{"formula": "4H-SiC", "sg": "P63mc", "case": "Si on C's site next to interstitial H, on the hexagonal site of C, net spin 1 μB at charge 0 and 0 μB at charge -1, in a metastable form at charge -1", "xc": "r²SCAN + one-dimensional multiphonon theory with HSE06 coupling", "remark": "one charge is never the lowest (negative U); such values missed their lab check badly, and real capture can be far faster", "direct multiphonon electron capture cross-section at room temperature, charge state 0 [cm²]": 2.8e-15}
{"formula": "polar orthorhombic HfO2", "sg": "#29", "case": "La atom occupying a Hf lattice site, N↑ − N↓ equivalent to 3 μB at q = +2 and 2 μB at q = +1", "xc": "r²SCAN + one-dimensional multiphonon theory with HSE06 coupling", "remark": "the same atoms are lower as another defect; the spin is unsure; one charge would lose its carrier to a band; from an extrapolated curve; such values missed their lab check badly, and real capture can be far faster", "direct multiphonon hole capture cross-section at room temperature, charge state +1 [cm²]": 1.3e-21}
{"formula": "bixbyite In2O3", "sg": "Ia-3", "case": "Mo on In's site next to interstitial H, on the In site with 6 O neighbours at a mean 2.19 Å, net spin 1 μB at charge +3 and 2 μB at charge +2", "xc": "HISS + one-dimensional multiphonon theory with HSE06 coupling", "remark": "the pair isn't bound at some charges; such values missed their lab check badly, and real capture can be far faster", "direct multiphonon electron capture cross-section at room temperature, charge state +3 [cm²]": 1.1e-13}
{"formula": "rutile TiO2", "case": "Mn atom occupying a Ti lattice site, N↑ − N↓ equivalent to 4 μB at q = -1 and 5 μB at q = -2", "xc": "HISS + one-dimensional multiphonon theory with HSE06 coupling", "remark": "depends on the cell's size; such values missed their lab check badly, and real capture can be far faster", "direct multiphonon electron capture cross-section at room temperature, charge state -1 [cm²]": 1e-15}
{"formula": "quartz (SiO2)", "sg": "#154", "case": "native O interstitial complexed with a P atom occupying a Si lattice site, spin-polarized, total moment 1 μB at charge state 0 and 0 μB at charge state -1, not the lowest-energy structure but a metastable one at charge state 0", "xc": "HSE06 + one-dimensional multiphonon theory", "remark": "from an extrapolated curve; near or past the s-wave limit, so it only shows fast capture; depends on where the coupling is taken; such values missed their lab check badly, and real capture can be far faster", "direct multiphonon hole capture cross-section at room temperature, charge state -1 [cm²]": 1.2e-14, "direct multiphonon hole capture cross-section at 150 K, charge state -1 [cm²]": 1.6e-14, "direct multiphonon hole capture cross-section at 450 K, charge state -1 [cm²]": 1.2e-14, "hole capture coefficient C_p at room temperature by direct multiphonon capture, initial charge state -1 [cm³/s]": 6.7e-08, "local Arrhenius activation energy of the cross-section for capturing a hole at charge -1, near 300 K [eV]": 0.00}
{"formula": "ZnGaInO4", "sg": "#10", "case": "N atom occupying an O lattice site complexed with a Li atom occupying a Zn lattice site, cation-ordered structure, O site coordinated by 2 Ga + 2 Zn, average distance 2.03 Å, total magnetic moment 2 μB for q = +2 and 1 μB for q = +1, metastable configuration for q = +2", "xc": "r²SCAN + one-dimensional multiphonon theory with HSE06 coupling", "remark": "one charge is never the lowest (negative U); one charge would lose its carrier to a band; from an extrapolated curve; such values missed their lab check badly, and real capture can be far faster", "direct multiphonon hole capture cross-section at room temperature, charge state +1 [cm²]": 8.9e-24}
{"formula": "α-Al2O3", "sg": "R-3c", "case": "C on Al's site next to a vacancy of O, net spin 0 μB at charge +1 and 1 μB at charge 0, in a metastable form at charge +1", "xc": "HSE06 + one-dimensional multiphonon theory", "remark": "it has rearranged away from the named sites; one charge is never the lowest (negative U); other routes probably dominate; depends on where the coupling is taken; such values missed their lab check badly, and real capture can be far faster", "direct multiphonon electron capture cross-section at room temperature, charge state +1 [cm²]": 3.3e-20, "direct multiphonon electron capture cross-section at 150 K, charge state +1 [cm²]": 3.1e-20, "direct multiphonon electron capture cross-section at 450 K, charge state +1 [cm²]": 8.2e-20, "C_n (300 K, direct multiphonon capture, defect charge q = +1 before capture) [cm³/s]": 6.2e-13, "E_a of the electron capture cross section around 300 K, defect initially in charge state +1 [eV]": 0.03}
{"formula": "diamond cubic Si", "sg": "#227", "case": "interstitial Cl atom complexed with a substitutional C dopant, spin-polarized, total moment 1 μB at charge state 0 and 0 μB at charge state -1, not the lowest-energy structure but a metastable one at charge state -1", "xc": "DD-r²SCAN + one-dimensional multiphonon theory with HSE06 coupling", "remark": "one charge would lose its carrier to a band; such values missed their lab check badly, and real capture can be far faster", "direct multiphonon electron capture cross-section at room temperature, charge state 0 [cm²]": 1e-15}
{"formula": "beta-Si3N4", "sg": "#176", "case": "Ti atom occupying a Si lattice site complexed with a Mg atom occupying a Si lattice site, N↑ − N↓ equivalent to 1 μB at q = -1 and 0 μB at q = -2", "xc": "HISS + one-dimensional multiphonon theory with HSE06 coupling", "remark": "from an extrapolated curve; near or past the s-wave limit, so it only shows fast capture; such values missed their lab check badly, and real capture can be far faster", "direct multiphonon hole capture cross-section at room temperature, charge state -2 [cm²]": 1.7e-14}
{"formula": "zinc-blende GaAs", "sg": "F-43m", "case": "interstitial Au, net spin 1 μB at charge 0 and 0 μB at charge -1, in a metastable form at charge -1", "xc": "r²SCAN + one-dimensional multiphonon theory with HSE06 coupling", "remark": "one charge is never the lowest (negative U); other routes probably dominate; such values missed their lab check badly, and real capture can be far faster", "direct multiphonon hole capture cross-section at room temperature, charge state -1 [cm²]": 2.9e-24}
{"formula": "tetragonal TiSrO3", "sg": "#140", "case": "Au atom occupying a Ti lattice site, N↑ − N↓ equivalent to 1 μB at q = 0 and 0 μB at q = -1", "xc": "HISS + one-dimensional multiphonon theory with HSE06 coupling", "remark": "one charge is never the lowest (negative U); depends on the cell's size; may include a distortion of the host itself; other routes probably dominate; depends on where the coupling is taken; such values missed their lab check badly, and real capture can be far faster", "direct multiphonon hole capture cross-section at room temperature, charge state -1 [cm²]": 4.9e-16}
{"formula": "tetragonal rutile SnO2", "case": "Zn atom occupying a Sn lattice site, N↑ − N↓ equivalent to 3 μB at q = +1 and 2 μB at q = 0", "xc": "HSE06 + one-dimensional multiphonon theory", "remark": "the same atoms are lower as another defect; the carrier changes its orbital on the way; from an extrapolated curve; such values missed their lab check badly, and real capture can be far faster", "direct multiphonon hole capture cross-section at room temperature, charge state 0 [cm²]": 6.5e-17, "direct multiphonon hole capture cross-section at 150 K, charge state 0 [cm²]": 4.3e-17, "direct multiphonon hole capture cross-section at 450 K, charge state 0 [cm²]": 8.2e-17, "hole capture coefficient C_p at room temperature by direct multiphonon capture, initial charge state 0 [cm³/s]": 6.4e-10, "local Arrhenius activation energy of the cross-section for capturing a hole at charge 0, near 300 K [eV]": 0.02}
{"formula": "tetragonal GeO2", "case": "Ni atom occupying a Ge lattice site, N↑ − N↓ equivalent to 0 μB at q = 0 and 1 μB at q = -1", "xc": "HISS + one-dimensional multiphonon theory with HSE06 coupling", "remark": "other routes probably dominate; such values missed their lab check badly, and real capture can be far faster", "direct multiphonon hole capture cross-section at room temperature, charge state -1 [cm²]": 8e-21}
{"formula": "zinc-blende SiGe", "sg": "F-43m", "case": "P on Ge's site next to a vacancy of Si, an ordered alloy, net spin 0 μB at charge +1 and 1 μB at charge 0", "xc": "HISS + one-dimensional multiphonon theory with HSE06 coupling", "remark": "the carrier changes its orbital on the way; from an extrapolated curve; such values missed their lab check badly, and real capture can be far faster", "direct multiphonon hole capture cross-section at room temperature, charge state 0 [cm²]": 3.9e-14}
{"formula": "alpha-GaN", "case": "Cd atom occupying a Ga lattice site complexed with a Ca atom occupying a Ga lattice site, spin-polarized, total moment 1 μB at charge state -1 and 0 μB at charge state -2, not the lowest-energy structure but a metastable one at charge state -2", "xc": "r²SCAN + one-dimensional multiphonon theory with HSE06 coupling", "remark": "the pair isn't bound at some charges; other routes probably dominate; such values missed their lab check badly, and real capture can be far faster", "direct multiphonon electron capture cross-section at room temperature, charge state -1 [cm²]": 2.6e-22}
{"formula": "cubic Y2O3", "sg": "Ia-3", "case": "Sb on Y's site, on the Y site with 6 O neighbours at a mean 2.28 Å, net spin 1 μB at charge +1 and 0 μB at charge 0", "xc": "HISS + one-dimensional multiphonon theory with HSE06 coupling", "remark": "one charge is never the lowest (negative U); the host also self-traps holes; depends on where the coupling is taken; such values missed their lab check badly, and real capture can be far faster", "direct multiphonon hole capture cross-section at room temperature, charge state 0 [cm²]": 4.8e-21}
{"formula": "cubic ZnSe", "case": "Ag atom occupying a Zn lattice site, N↑ − N↓ equivalent to 1 μB at q = 0 and 0 μB at q = -1", "xc": "HISS + one-dimensional multiphonon theory with HSE06 coupling", "remark": "from an extrapolated curve; such values missed their lab check badly, and real capture can be far faster", "direct multiphonon hole capture cross-section at room temperature, charge state -1 [cm²]": 1.5e-14}
{"formula": "wurtzite ZnO", "case": "Tc atom occupying a Zn lattice site, spin-polarized, total moment 3 μB at charge state +2 and 4 μB at charge state +1, not the lowest-energy structure but a metastable one at charge state +2", "xc": "HISS + one-dimensional multiphonon theory with HSE06 coupling", "remark": "the carrier changes its orbital on the way; from an extrapolated curve; such values missed their lab check badly, and real capture can be far faster", "direct multiphonon hole capture cross-section at room temperature, charge state +1 [cm²]": 3.1e-20}
{"formula": "monoclinic Ga2O3", "case": "Ga vacancy defect complexed with a Hf atom occupying a Ga lattice site, Ga sites with 4 O ligands, mean bond length 1.84 Å, and 4 O ligands, mean bond length 1.84 Å, net spin moment 1 μB when the charge is -1 and 0 μB when it is -2, metastable geometry at charge -2", "xc": "DD-r²SCAN + one-dimensional multiphonon theory with HSE06 coupling", "remark": "it has rearranged away from the named sites; one charge is never the lowest (negative U); the host also self-traps holes; from an extrapolated curve; other routes probably dominate; such values missed their lab check badly, and real capture can be far faster", "direct multiphonon hole capture cross-section at room temperature, charge state -2 [cm²]": 7.2e-19}
{"formula": "wurtzite BeO", "sg": "#186", "case": "O vacancy defect, N↑ − N↓ equivalent to 0 μB at q = -2 and 1 μB at q = -3", "xc": "HISS + one-dimensional multiphonon theory with HSE06 coupling", "remark": "a lower electronic state was found; one charge is never the lowest (negative U); one vibration describes it poorly; the repulsion is overstated; such values missed their lab check badly, and real capture can be far faster", "direct multiphonon electron capture cross-section at room temperature, charge state -2 [cm²]": 2.4e-21}
{"formula": "monoclinic ZrO2", "sg": "P21/c", "case": "Cd on Zr's site, net spin 2 μB at charge +2 and 1 μB at charge +1", "xc": "HSE06 + one-dimensional multiphonon theory", "remark": "the same atoms are lower as another defect; the carrier changes its orbital on the way; the host also self-traps holes; from an extrapolated curve; such values missed their lab check badly, and real capture can be far faster", "direct multiphonon hole capture cross-section at room temperature, charge state +1 [cm²]": 3.4e-19, "direct multiphonon hole capture cross-section at 150 K, charge state +1 [cm²]": 7.1e-21, "direct multiphonon hole capture cross-section at 450 K, charge state +1 [cm²]": 2.2e-18, "hole capture coefficient C_p at room temperature by direct multiphonon capture, initial charge state +1 [cm³/s]": 2.2e-12, "local Arrhenius activation energy of the cross-section for capturing a hole at charge +1, near 300 K [eV]": 0.13}
{"formula": "cubic GaP", "case": "native Ga interstitial, N↑ − N↓ equivalent to 0 μB at q = +1 and 1 μB at q = 0", "xc": "r²SCAN + one-dimensional multiphonon theory with HSE06 coupling", "remark": "one charge is never the lowest (negative U); one vibration describes it poorly; from an extrapolated curve; other routes probably dominate; such values missed their lab check badly, and real capture can be far faster", "direct multiphonon electron capture cross-section at room temperature, charge state +1 [cm²]": 1.7e-17}
{"formula": "GaSb-I", "case": "Ni atom occupying a Ga lattice site, N↑ − N↓ equivalent to 2 μB at q = -1 and 1 μB at q = -2", "xc": "HISS + one-dimensional multiphonon theory with HSE06 coupling", "remark": "from an extrapolated curve; other routes probably dominate; such values missed their lab check badly, and real capture can be far faster", "direct multiphonon hole capture cross-section at room temperature, charge state -2 [cm²]": 1.8e-20}
{"formula": "rhombohedral perovskite AlLaO3", "case": "Co atom occupying an Al lattice site, N↑ − N↓ equivalent to 3 μB at q = -1 and 2 μB at q = -2", "xc": "HSE06 + one-dimensional multiphonon theory", "remark": "depends on where the coupling is taken; such values missed their lab check badly, and real capture can be far faster", "direct multiphonon electron capture cross-section at room temperature, charge state -1 [cm²]": 2.5e-20, "direct multiphonon electron capture cross-section at 150 K, charge state -1 [cm²]": 3.4e-21, "direct multiphonon electron capture cross-section at 450 K, charge state -1 [cm²]": 6.8e-20, "C_n (300 K, direct multiphonon capture, defect charge q = -1 before capture) [cm³/s]": 3.8e-13, "E_a of the electron capture cross section around 300 K, defect initially in charge state -1 [eV]": 0.07}
{"formula": "wurtzite AlN", "case": "Cl atom occupying a N lattice site, N↑ − N↓ equivalent to 0 μB at q = +2 and 1 μB at q = +1", "xc": "HISS + one-dimensional multiphonon theory with HSE06 coupling", "remark": "from an extrapolated curve; near or past the s-wave limit, so it only shows fast capture; such values missed their lab check badly, and real capture can be far faster", "direct multiphonon electron capture cross-section at room temperature, charge state +2 [cm²]": 3.7e-12}
{"formula": "diamond-cubic Ge", "sg": "#227", "case": "substitutional C dopant complexed with a substitutional C dopant, spin-polarized, total moment 0 μB at charge state -2 and 1 μB at charge state -3, not the lowest-energy structure but a metastable one at charge state -2", "xc": "HSE06 + one-dimensional multiphonon theory", "remark": "the pair isn't bound at some charges; such values missed their lab check badly, and real capture can be far faster", "direct multiphonon electron capture cross-section at room temperature, charge state -2 [cm²]": 1.6e-16, "direct multiphonon electron capture cross-section at 150 K, charge state -2 [cm²]": 8.2e-17, "direct multiphonon electron capture cross-section at 450 K, charge state -2 [cm²]": 1.9e-16, "C_n (300 K, direct multiphonon capture, defect charge q = -2 before capture) [cm³/s]": 4e-09, "E_a of the electron capture cross section around 300 K, defect initially in charge state -2 [eV]": 0.02}
{"formula": "ZrSiO4", "sg": "#141", "case": "P atom occupying a Si lattice site, spin-polarized, total moment 1 μB at charge state 0 and 0 μB at charge state -1, not the lowest-energy structure but a metastable one at charge state 0", "xc": "HSE06 + one-dimensional multiphonon theory", "remark": "one charge is never the lowest (negative U); it has rearranged away from the named sites; one vibration describes it poorly; near or past the s-wave limit, so it only shows fast capture; such values missed their lab check badly, and real capture can be far faster", "direct multiphonon electron capture cross-section at room temperature, charge state 0 [cm²]": 1.5e-13, "direct multiphonon electron capture cross-section at 150 K, charge state 0 [cm²]": 1.9e-13, "direct multiphonon electron capture cross-section at 450 K, charge state 0 [cm²]": 1.5e-13, "C_n (300 K, direct multiphonon capture, defect charge q = 0 before capture) [cm³/s]": 8.5e-07, "E_a of the electron capture cross section around 300 K, defect initially in charge state 0 [eV]": 0.00}